Compound  Space group  System  Theory  Remark  Result
Cd5SSe2Te2  I4mm, #107  -  PET-OMAD-S (machine-learned potential)  -  volume 23.9 Å^3/atom
Sr2PtRh3  R-3m  -  r2SCAN+SOC  -  volume 19.1 Å^3/atom
Li2NbPO6  R-3  -  GGA-PBEsol  -  volume 8.9 Å^3/atom
Ba3V2O8  R-3m  +1.5% uniaxial strain along [1-100]  HSE06+BSE  -  Eb^exc of the direct-exciton ground state 1.966 eV; n(589 nm) with excitonic effects 1.997
BiInSe2  R3m, #160  -  PET-OMAD-S (machine-learned potential)  -  Voigt–Reuss–Hill shear modulus 13.51 GPa; VRH Young's modulus 36.09 GPa; C11 48.71 GPa; C12 26.38 GPa; C13 30.43 GPa; C33 61.81 GPa
GaAuZr  F-43m, #216  -  r2SCAN-L  -  electron band mass 0.43 m_e
Sn3SiGe4  Cm, #8  +3% uniaxial strain along [001]  GFN1-xTB (tight binding)  -  strain energy per atom 4.351 meV atom⁻¹; longitudinal stress in uniaxial tension (+) or compression (−) 1.662 GPa
BaSrAg4  Immm  -  HISS  -  density of electronic states g(E) within roughly 0.2 eV on either side of the Fermi level 0.335 states/eV per atom
Zn3Sc2Ge  R-3m, #166  -  HISS  -  C33 84.81 GPa; C44 66.98 GPa; Poisson's ratio (Voigt–Reuss–Hill average) 0.258; longitudinal wave speed cL in a polycrystal 5.067 km/s; vt (polycrystal) 2.895 km/s; Debye temperature from elastic constants 372.4 K
AlWBa2O6  Fm-3m, #225  -  WC  -  heat of formation -2.75 eV per atom
Ga2InP3  Cmc21, #36  +2.4% biaxial strain in the (100) plane, other dimensions held  HSE06 hybrid DFT  -  calculated E_gap 1.67 eV
ZnAg2GeS3Te  Cm, #8  -  r2SCAN+rVV10  doubtful: it includes the strain energy of another functional's geometry  heat of formation -0.39 eV per atom
In2S2Se  I41md, #109  -  r2SCAN+D3(BJ)  -  highest zone-center phonon frequency of the computed cell 354.4 cm⁻¹
IrHfSb  F-43m, #216  on the lattice of TiIrSb  HSE06 hybrid DFT  -  calculated E_gap 2.39 eV
CdAl2O4 (cadmium aluminum oxide)  P-42m, #111  -  WC  -  calculated E_gap 2.35 eV
HfZr3Nb4N4  I4mm  -  MACE-MPA-0 (machine-learned potential)  without LO-TO splitting  maximum zone-center phonon frequency (no LO-TO splitting) 519 cm⁻¹
FeAsO4 (iron(III) arsenate)  I41md, #109  -  HISS  doubtful: the run may have ended in a false, metastable or unconverged electronic or spin state  magnetic moment per atom 0.17 Bohr magnetons per atom
Zn3MgO4  Cmcm, #63  -  GGA-PBEsol  -  volume 12.3 Å^3/atom
SrLiP  P-6m2, #187  -  r2SCAN meta-GGA  -  calculated minimum direct energy gap 1.503 eV
ZnAt2  P-3m1  -  rVV10  -  electron band mass 0.08 m_e
BeCd3S2Te2  R3m, #160  -  r2SCAN meta-GGA  -  lowest Γ-point phonon frequency excluding acoustic modes (imaginary reported as negative) 25.02 cm⁻¹; κL perpendicular to c at 300 K 4.941 W/(m K)
Pd2NiIn4  R-3m  on the lattice of Pd2NiSn4  HSE06 hybrid DFT  -  calculated E_gap 0.00 eV
Al2Mg2S3Te2  P-3m1, #164  -1.6% biaxial strain in the (0001) plane  HSE06+D3  -  lattice strain perpendicular to the (0001) planes 0.592 %
AlInPAs  P2221, #17  -  DFT-LDA  -  volume 23.4 Å^3/atom